r2SCAN+rVV10 predicts that a C atom (in C13H17HfO4; bonded to H, 2 C and Hf; C-C 1.48 to 1.54 Å, C-Hf 2.29 Å) of the adsorbed product of the step O-Hf(MeCp)2(OMe)* + O3 → O-Hf(MeCp)(OMe)(MeCpO3)* (earlier: Hf(MeCp)2Me(OMe) binds at O-H and loses Me as CH4) on SiO2(101) (α-cristobalite, single SiOH: 4.9 nm⁻²) (coverage 0.61 per nm²) (remark: the product may have lower forms) has a C–H bond length of 1.10 angstrom and a perpendicular height above the outermost heavy atom of the adsorbate-free substrate of 2.4 angstrom.
r2SCAN+rVV10 predicts that a C atom (bonded to 3 H and C) of intact adsorbed BuOH on HfO2 (amorphous, 6.7 surface OH per nm²) (coverage 0.84 per nm²) (remark: one small patch, and a learned potential made the glass) has a C–H bond length of 1.09 angstrom, a d_C-C of 1.52 angstrom and a perpendicular height above the outermost heavy atom of the adsorbate-free substrate of -0.7 angstrom.
r2SCAN+rVV10 gives a C atom (bonded to H, C and 2 Co) of intact adsorbed dicobalt hexacarbonyl tert-butylacetylene on pristine RuAl (110) facet (coverage 1.00 per nm²) (remark: at best metastable, as a reacted form is lower) a C–H bond length of 1.08 angstrom, a d_C-C of 1.33 angstrom, a smallest bonded C–Co distance of 1.94 angstrom, a longest C–Co bond of 1.95 angstrom and a perpendicular height above the outermost heavy atom of the adsorbate-free substrate of 3.7 angstrom.
r2SCAN+rVV10 predicts that a C atom (bonded to H, 2 C and Mg; one of 3 alike) of intact adsorbed MgCp2 on CoSi2(111) (bare, Si-Co-Si termination) (coverage 0.91 per nm²) (remark: partly dissociated, with a bond stretched by over 18%) has a C–H bond length of 1.08 angstrom, a min. C-C bond distance of 1.38 angstrom, a d_max(C–C) of 1.45 angstrom, a C–Mg bond length of 2.40 angstrom and a perpendicular height above the outermost heavy atom of the adsorbate-free substrate of 3.8 angstrom.